formula; theory; d_TS(Mo-C), breaking bond [angstrom]; magnitude of the imaginary frequency at the transition state in the rigid-slab approximation [1/cm]; net adsorbate charge at the transition state from Bader analysis [e]; zero-point energy correction to the forward activation energy [eV]
loss of the cyclic CCHCHCHCH ligand from adsorbed Mo(cyclo-CCHCHCHCH) to the Mo(321) surface, leaving Mo*; rev-vdW-DF2; 2.69; 63; -0.82; 0.10